DFT results

Q: What does revPBE0 give for SrPdH6 (R-3m) (-2.25% uniaxial strain along [0001])?
A: The calculated Eg (direct) is 4.190 eV.

Task: estimate the r²SCAN result for GaAlN2 (R-3m) (at 3 GPa) (remark: without LO-TO splitting).
Answer: top zone-centre optical mode 795 cm^-1

Q: What does r2SCAN-L give for V3HfC2N2 (P3m1, trigonal)?
A: The calculated VBM–CBM gap is 0.00 eV.

Q: What does SOGGA give for CdPd2Pt (Cmmm, orthorhombic)?
A: The V/N is 15.4 A^3/atom.

Task: estimate the r²SCAN result for CuRu (P4/nmm, tetragonal).
Answer: formation energy from the elements 0.16 eV/atom

Task: estimate the HSE result for CaGa2SiP4 (I-42m).
Answer: calculated VBM–CBM gap 1.41 eV

Task: estimate the r²SCAN result for CuAuRb2Se2 (C2/m, monoclinic) (uniaxial strain ∥ [100]: +2%).
Answer: V/N 34.6 A^3/atom

Q: What does r2SCAN+rVV10 give for Co4Sc2BCSi2 (Amm2, orthorhombic)?
A: The formation energy from the elements is -0.54 eV/atom.